Calculated properties

[DFT-LDA] Ti₄Bi₂Sb₅As (Amm2, orthorhombic): energy of formation = -0.4 eV per atom
[GGA-PBEsol] Cd2Pb2P3Sb (C2): energy of formation = 0.1 eV per atom
[rSCAN] TiAuZn₂ (Fm3̄m, cubic): energy of formation = -0.2 eV per atom
[BLYP] Al₂Hf₂O₇ (C2/m, monoclinic) (remark: doubtful: it includes the strain energy of another functional's geometry): energy of formation = -3.3 eV per atom
[HSE] Ru₄Al₃Si (Pmmm, orthorhombic): energy of formation = -0.9 eV per atom
[HSE] Mg₃Au₂Cu (Cmmm, orthorhombic): energy of formation = -0.4 eV per atom
[r²SCAN] SrCaSi (F4̄3m, cubic): energy of formation = -0.5 eV per atom
[PET-OMat-S (machine-learned potential)] Zn₂SSe (Pmn2₁, orthorhombic): energy of formation = -0.8 eV per atom
[vdW-DF3-opt2] VIr3 (Pmmn): energy of formation = -0.5 eV per atom
[rSCAN] Zr₂Br₅Cl (Amm2, orthorhombic) (remark: doubtful: it includes the strain energy of another functional's geometry): energy of formation = -1.8 eV per atom
[r2SCAN+rVV10] Pd₂Ag₃ (R3̄m, rhombohedral): energy of formation = -0.1 eV per atom
[r2SCAN+D3(BJ)-ATM] ZnCd2Al3Bi3Te3 (Cm): energy of formation = -0.3 eV per atom
[GGA-PBEsol] AgAuGa₂Se₄ (I4̄, tetragonal): energy of formation = -0.4 eV per atom
[r²SCAN] Ga7N3Sb4 (R3): energy of formation = -0.1 eV per atom
[SCAN] LaSb₂O₄I (P4/mmm, tetragonal): energy of formation = -2.1 eV per atom
[PET-OMAD-S (machine-learned potential)] CaZn₄S₅ (I4̄m2, tetragonal): energy of formation = -1.0 eV per atom
[HSE] MgHg3Se3Te (P3m1): energy of formation = -0.6 eV per atom
[optB88-vdW] Mg₂InSc₃Cu₆ (Immm, orthorhombic) (remark: doubtful: it includes the strain energy of another functional's geometry): energy of formation = -0.3 eV per atom
[r2SCAN+SOC] ScHfCu₄ (P4/mmm, tetragonal): energy of formation = -0.2 eV per atom
[PET-MAD-S 1.6 (machine-learned potential)] K2Li4AsSb (Pmm2): energy of formation = -0.7 eV per atom
[r2SCAN+rVV10] Ti₈Mo₂CuNi (I4/mmm, tetragonal): energy of formation = -0.1 eV per atom
[r2SCAN+SOC] BaSrLa₂Au₈ (Immm, orthorhombic) (remark: doubtful: it includes the strain energy of another functional's geometry): energy of formation = -0.8 eV per atom
[TM] V₂PdN (R3̄m, rhombohedral): energy of formation = -0.7 eV per atom
[r²SCAN] CsRbKBi (F-43m): energy of formation = -0.5 eV per atom